Calculated properties

Compound	Symmetry	System	Method	Result
Ba2Sc2O5	C2/c	-	HSE	lattice constant a 9.398 Å; b 8.297 Å; c-axis lattice parameter 8.170 Å
B1 InN	-	F dopant on a N site, 12.5% F	GGA-PBEsol	density of states N(E) averaged over approximately EF ± 0.4 eV 0.148 states/eV per atom